DFT results

According to GGA-PBEsol, Ni1 Ti1 (space group P31m, #157) (+2% uniaxial strain along [0001]) has a magnetic moment of 0.00 μB/atom.
At the MS0 level, dimanganese nitride (space group Pnnm, #58) (+1% biaxial strain in the (001) plane) shows a magnetic moment of 1.61 μB/atom.
At the LDA level, Co2 Ga1 Ge1 (space group Fm3̄m, #225) (+1.5% uniaxial strain along [111]) shows a magnetic moment of 0.22 μB/atom.
According to GGA-PBEsol, Ga6 Mn1 Os6 (space group Immm, #71) (on the lattice of MnFe6Ga6) has a magnetic moment of 0.28 μB/atom.
According to r2SCAN-L, F4 Ge1 Mn1 (space group R3̄m, #166) has a magnetic moment of 0.83 μB/atom.
At the HSE06 level, Ca1 O6 Ru1 Sr2 (space group I4/m, #87) (-2.4% biaxial strain in the (001) plane) shows a magnetic moment of 0.20 μB/atom.
According to GGA-PBEsol, MnFe2Pd2Ni7 (space group Pmm2) (+1.5% biaxial strain in the (001) plane) has a magnetic moment of 1.19 μB/atom.
According to GGA-PBEsol, In1 O3 V1 (space group P6₃/mmc, #194) has a magnetic moment of 0.40 μB/atom.